Al4C2SSe (space group I-4, no. 82), +5.4% shear deformation between [100] and [001] by PET-OMat-S (machine-learned potential) → E_strain 13.30 meV atom⁻¹, shearing stress 4.874 GPa
Pb3Sn3S2Se4 (space group C2, no. 5), -1% biaxial strain parallel to (010) by PET-OMat-S (machine-learned potential) → E_strain 1.433 meV atom⁻¹, mean in-plane normal stress in the tension-positive convention -0.815 GPa
AlCuCOCl4 (space group P-1, no. 2), +0.5% axial strain in the [100] direction by r²SCAN+D4 → E_strain 0.033 meV atom⁻¹, σ (uniaxial, tension positive) 0.059 GPa
half-Heusler ZnLiAs, +1% axial strain in the [110] direction by WC → E_strain 0.482 meV atom⁻¹, σ (uniaxial, tension positive) 1.070 GPa